## Fe at the Σ19 (116)[1-10] symmetric tilt grain boundary in bcc Mo, one solute atom per 0.61 nm²
PBEsol results
remark: the same calculation in r2SCAN missed its lab check
ΔE$_{seg}$ for the most stable segregation site, bulk Mo substitutional reference (negative = attractive): -1.43 eV

## Au at the coincidence interface of Mo(110) with TiN(001), substituting on the most open Mo site, one solute atom per 0.84 nm², matched at 12:10 surface cells, rotated by 26.2°, TiN strained by -1.9% and -4.1%
r2SCAN results
remark: not checked against measurements; an idealized interface, with no sites tried inside the TiN
impurity segregation energy with respect to the substitutional position in bulk Mo (negative = attractive): -0.95 eV

## interfacial S in the Mo(110)/N-TaN(0001) coincidence interface (N-terminated TaN, WC structure type), 1 solute per 1.05 nm², 15:14 surface unit cell match, twist angle 0.4°, TaN strain 1.4% and -0.7%
PBEsol results
remark: not checked against measurements; an idealized interface, with no sites tried inside the TaN
ΔE$_{seg}$ for the most stable segregation site, bulk Mo substitutional reference (negative = attractive): -0.43 eV